Computed values

MnAg2Sn [No. 225] by SevenNet-l3i5 (machine-learned potential) => elastic constant C11 85.51 GPa, elastic constant C12 101.2 GPa, elastic constant C44 28.29 GPa
TiGe [P63mc], on the lattice of SnGe by DFT (LDA) => elastic constant C11 40.75 GPa, elastic constant C12 24.77 GPa, elastic constant C13 27.19 GPa, elastic constant C33 13.29 GPa, elastic constant C44 10.68 GPa
GaAsP2S6 [No. 146] by rVV10 (remark: doubtful: the cell is unstable against strain in DFT) => elastic constant C11 35.13 GPa, elastic constant C12 61.14 GPa, elastic constant C13 8.24 GPa, elastic constant C33 28.25 GPa, elastic constant C44 6.04 GPa
RuCu2 [No. 225] by PET-OMat-S (machine-learned potential) => elastic constant C11 112.9 GPa, elastic constant C12 125.9 GPa, elastic constant C44 -12.67 GPa
AuCuIn [No. 216] by PET-OMAD-S (machine-learned potential) => elastic constant C11 85.53 GPa, elastic constant C12 95.62 GPa, elastic constant C44 -5.22 GPa
B2 ScPt by SevenNet-l3i5 (machine-learned potential) => elastic constant C11 143.0 GPa, elastic constant C12 144.8 GPa, elastic constant C44 36.28 GPa
B2 ScAl [Pm-3m] by SevenNet-l3i5 (machine-learned potential) => elastic constant C11 68.22 GPa, elastic constant C12 77.65 GPa, elastic constant C44 40.48 GPa
KNa2SbI6 [P4/m] by PET-MAD-S 1.6 (machine-learned potential) (remark: doubtful: the cell is unstable against strain in DFT) => elastic constant C11 16.29 GPa, elastic constant C12 12.89 GPa, elastic constant C13 4.27 GPa, elastic constant C33 45.33 GPa, elastic constant C44 -14.48 GPa
CoAl3 [No. 123] by PET-OMat-S (machine-learned potential) => elastic constant C11 95.20 GPa, elastic constant C12 130.6 GPa, elastic constant C13 108.4 GPa, elastic constant C33 168.4 GPa, elastic constant C44 70.93 GPa
In2GaAlSe6 [No. 146] by SevenNet-0 (machine-learned potential) => elastic constant C11 75.33 GPa, elastic constant C12 73.11 GPa, elastic constant C13 38.36 GPa, elastic constant C33 68.53 GPa, elastic constant C44 -2.86 GPa
FeNiHgPb [No. 99] by PET-OMat-S (machine-learned potential) => elastic constant C11 90.78 GPa, elastic constant C12 67.48 GPa, elastic constant C13 67.31 GPa, elastic constant C33 91.96 GPa, elastic constant C44 -3.57 GPa
Ta4GeC3 [No. 215] by MACE-MPA-0 (machine-learned potential) => elastic constant C11 105.0 GPa, elastic constant C12 78.30 GPa, elastic constant C44 -160.3 GPa